Within r2SCAN meta-GGA, Hf2NbHgB4 (R-3m) is found to have a density of 11.60 g/cm3, a cohesive energy of the solid of 6.31 eV atom⁻¹ and a density of states at the Fermi level of 0.26 per eV per atom.
Hg2Ga3 (I-43d) was studied in r2SCAN meta-GGA, where its density equals 9.07 g/cm3, its formation energy with respect to competing phases equals 184 meV per atom, its cohesive energy of the solid equals 1.70 eV atom⁻¹ and its density of states at the Fermi level equals 0.39 per eV per atom.